First-principles data

Crystal	Space group	System	Functional	Result
Nb₅B₆	Cmmm	ε_biax = -0.8% in the (100) plane	PBEsol	near-Fermi-level density of states (DOS, window half-width ≈ 0.4 eV) 0.273 states/eV per atom; E(ε) − E(0) 2.694 meV per atom; avg. in-plane stress (+ = tension) -5.054 GPa
Zr₄HfAlN₆	C2/m	ε_biax = +0.5% in the (001) plane	r2SCAN	longest center-to-vertex distance in the Zr coordination polyhedron 2.522 angstrom; ε_zz (z normal to the (001) plane) -0.315 %